DFT results

Formula & Symmetry & Functional & Result \\
\hline
CsRaBiTeO6 & P4_2/mmc & r2SCAN & shear modulus 67 GPa; elastic modulus 169 GPa \\
Pt8Al(311) slab & C2/m & r2SCAN & surface formation energy 1.68 J/m^2 \\